## BaCaGeS₄ (space group P2₁/m), S-site Cl (Cl_S) (site 1 of 3), 1 in every 16 substituted
DFT-HSE06 results
lattice constant a: 6.738 Å
lattice constant b: 6.776 Å
lattice constant c: 8.448 Å
mean distance from the doped site to its nearest neighbour: 2.926 Å
change in volume per atom: 1.187 %

## MgZn₆S₃Te₄ (space group Cm), Te-site I (I_Te) (site 3 of 4), 1 in every 12 substituted
DFT-r2SCAN results
lattice constant a: 17.96 Å
lattice constant b: 4.190 Å
lattice constant c: 10.11 Å
mean distance from the doped site to its 4 nearest neighbours: 2.863 Å
change in volume per atom: 1.145 %

## Cd₄HgS₃Te₂ (space group Cm), Te-site Sb (Sb_Te) (site 1 of 2), 1 in every 6 substituted
DFT-r2SCAN results
lattice constant a: 7.494 Å
lattice constant b: 4.327 Å
lattice constant c: 18.12 Å
mean distance from the doped site to its 4 nearest neighbours: 2.742 Å
change in volume per atom: -0.337 %

## Ti₅Co₃Al₂ (space group P4/mmm)
DFT-PBEsol results
lattice constant a: 2.857 Å
lattice constant c: 17.14 Å
density: 5.579 g/cm³
mean distance to the nearest neighbour: 2.614 Å
shortest distance between two atoms: 2.481 Å

## BeAg₂SiTe₄ (space group I4̄), Si-site In (In_Si), 1 in every 4 substituted
DFT-r2SCAN results
lattice constant a: 6.254 Å
lattice constant c: 11.69 Å
mean distance from the doped site to its 4 nearest neighbours: 2.779 Å
change in volume per atom: 1.745 %

## ordered Si₀.₂₅Ge₀.₇₅C (space group Cm)
DFT-r2SCAN results
lattice constant a: 11.85 Å
lattice constant b: 3.185 Å
lattice constant c: 5.516 Å

## CuGa₂Te₄ (space group P4̄2m), Te-site I (I_Te), 1 in every 16 substituted
DFT-r2SCAN results
lattice constant a: 5.800 Å
lattice constant c: 6.199 Å
mean distance from the doped site to its 3 nearest neighbours: 2.771 Å
change in volume per atom: 0.893 %

## NaLi₂AsO₄ (space group Pmn2₁)
DFT-HSE06 results
lattice constant a: 6.941 Å
lattice constant b: 5.246 Å
lattice constant c: 5.064 Å
density: 3.166 g/cm³
mean distance to the nearest neighbour: 1.826 Å
shortest distance between two atoms: 1.684 Å

## TlSn₂Br₅ (space group Fmmm), Sn-site Ge (Ge_Sn), 1 in every 8 substituted
DFT-r2SCAN results
lattice constant a: 11.96 Å
lattice constant b: 11.97 Å
lattice constant c: 14.56 Å
mean distance from the doped site to its 8 nearest neighbours: 3.233 Å
change in volume per atom: 0.627 %

## Ba₂Pd₄ZnIn₃ (space group C222)
DFT-r2SCAN results
lattice constant a: 6.774 Å
lattice constant b: 6.810 Å
lattice constant c: 10.41 Å

## PtPd₂Al (space group I4/mcm), Pt-site Ga (Ga_Pt), 1 in every 8 substituted
DFT-r2SCAN results
lattice constant a: 5.440 Å
lattice constant c: 7.881 Å
mean distance from the doped site to its 12 nearest neighbours: 2.751 Å
change in volume per atom: 0.096 %

## Cu (space group C2/m)
DFT-r2SCAN results
lattice constant a: 4.368 Å
lattice constant b: 2.522 Å
lattice constant c: 6.394 Å

## Pt3Cu2In (space group Cmmm)
DFT-r2SCAN results
lattice constant a: 4.060 Å
lattice constant b: 12.16 Å
lattice constant c: 7.157 Å
density: 15.55 g/cm³
mean distance to the nearest neighbour: 2.644 Å
shortest distance between two atoms: 2.595 Å

## Lu₄Hf₃O₁₂ (space group P1̄)
DFT-HSE06 results
lattice constant a: 6.244 Å
lattice constant b: 6.271 Å
lattice constant c: 6.458 Å
density: 9.815 g/cm³
mean distance to the nearest neighbour: 2.097 Å
shortest distance between two atoms: 2.044 Å

## CaCuAs (space group P31m), Ni substituting for Cu, 1 in 9
DFT-r2SCAN results
lattice constant a: 6.801 Å
lattice constant c: 4.198 Å
mean distance from the doped site to its 12 nearest neighbours: 2.941 Å
change in volume per atom: -0.526 %

## PtIn₅ (space group Fmmm)
DFT-PBEsol results
lattice constant a: 9.923 Å
lattice constant b: 9.934 Å
lattice constant c: 11.02 Å

## In3AlP4 (space group I-42m)
DFT-PBEsol results
lattice constant a: 5.773 Å
lattice constant c: 11.53 Å

## TaMo₄Se₁₀ (space group P1), Mo-site W (W_Mo) (site 3 of 4), 1 in every 8 substituted
rVV10 results
lattice constant a: 5.882 Å
lattice constant b: 6.731 Å
lattice constant c: 8.990 Å
mean distance from the doped site to its 6 nearest neighbours: 2.574 Å
change in volume per atom: -0.050 %

## MgVO₃ (space group Cmcm)
DFT-r2SCAN results
lattice constant a: 5.247 Å
lattice constant b: 10.11 Å
lattice constant c: 5.225 Å

## diiron silicide (space group P3̄m1), Si-site Pb (Pb_Si), 1 in every 12 substituted
DFT-r2SCAN results
remark: doubtful
lattice constant a: 3.992 Å
lattice constant c: 4.970 Å
mean distance from the doped site to its 8 nearest neighbours: 2.625 Å
change in volume per atom: 7.751 %

## infinite-layer SrCuO₂
DFT-r2SCAN results
lattice constant a: 3.915 Å
lattice constant c: 3.453 Å
density: 5.745 g/cm³
mean distance to the nearest neighbour: 2.121 Å
mean distance from Sr to its 8 nearest neighbours: 2.610 Å
experiment: a = 3.925 Å (synthesised at high pressure and temperature); SrCuO2 (Cmcm): density 5.32 g/cm³ (single crystal, X-ray density)

## Ca4MgAg5 (space group P4/mmm)
DFT-r2SCAN results
lattice constant a: 3.615 Å
lattice constant c: 18.09 Å

## K₃HfNb₂O₉ (space group P3̄m1)
DFT-r2SCAN results
lattice constant a: 5.718 Å
lattice constant c: 7.004 Å

## ordered Si₃.₅Ge₂.₅C (space group C2)
DFT-HSE06 results
lattice constant a: 11.54 Å
lattice constant b: 5.214 Å
lattice constant c: 8.165 Å

## θ-manganese mononitride (space group I4/mmm), Mn-site Co (Co_Mn), 1 in every 16 substituted
DFT-r2SCAN results
lattice constant a: 2.964 Å
lattice constant c: 4.141 Å
mean distance from the doped site to its 6 nearest neighbours: 2.109 Å
change in volume per atom: -1.127 %

## fluorite ceric oxide, O-site C (C_O), doped with 2.5% carbon
DFT-PBEsol results
lattice constant a: 5.408 Å
mean distance from the doped site to its 4 nearest neighbours: 2.423 Å
change in volume per atom: 0.559 %

## Sc2AgGa (space group P4/mmm), Zn substituting for Ga, 1 in 8
DFT-r2SCAN results
lattice constant a: 3.334 Å
lattice constant c: 6.944 Å
mean distance from the doped site to its 8 nearest neighbours: 2.909 Å
change in volume per atom: -0.063 %

## BaIr4In6 (space group I-42m)
DFT-r2SCAN results
lattice constant a: 7.049 Å
lattice constant c: 9.954 Å
density: 10.71 g/cm³
mean distance to the nearest neighbour: 2.720 Å
shortest distance between two atoms: 2.617 Å

## MgScZn3 (space group Cmcm)
DFT-r2SCAN results
lattice constant a: 3.172 Å
lattice constant b: 25.20 Å
lattice constant c: 4.342 Å
density: 5.078 g/cm³
mean distance to the nearest neighbour: 2.643 Å
shortest distance between two atoms: 2.469 Å

## HfZr3Bi4 (space group Pmmn)
DFT-r2SCAN results
lattice constant a: 5.596 Å
lattice constant b: 11.19 Å
lattice constant c: 6.609 Å

## Nb₂RuAl₃, slab model of the (101̄0) surface, slab thickness of about 13 Å, surface indexed in the ordered cell
DFT-PBEsol results
lattice constant a: 5.162 Å
lattice constant b: 7.929 Å
mean distance to the nearest neighbour: 2.608 Å
height between the outermost atoms: 12.18 Å

## Ga5AlSn (space group P4/mmm), In substituting for Sn, 1 in 4
DFT-r2SCAN results
lattice constant a: 4.040 Å
lattice constant c: 8.403 Å
mean distance from the doped site to its 8 nearest neighbours: 2.965 Å
change in volume per atom: -0.350 %